Calculated properties

[r²SCAN] InGaZnO₄ quenched into the amorphous state at 3 K ps⁻¹, O atom (bonded to 1 In and 2 Ga; to 2 In and 1 Ga without the defect; 1.63 Å from the defect) at interstitial H (charge -1; as a hydroxyl; nearest metals Ga at 2.2 Å, In at 2.5 Å, Zn at 2.6 Å, Ga at 2.7 Å and Ga at 2.8 Å) (remark: such values missed their lab check; a learned potential made the glass; it may ionize in a larger cell; metals trap two of the electrons, and in HSE06 such forms are almost never as stable as charge +1; includes a lasting rearrangement of the glass): electric quadrupole coupling constant C_Q of the O-17 nucleus = -3.97 MHz, asymmetry η_Q of the quadrupole coupling tensor = 0.84